Computed values

With B2GP-PLYP-D3(BJ)//ωB97X-D3(BJ), we obtain for the gas-phase dissociation GeMe2 → GeMe + CH3 (remark: not checked against measurements; a structure keeps a stray imaginary mode) a bond cleavage energy at 0 K of 2.69 eV.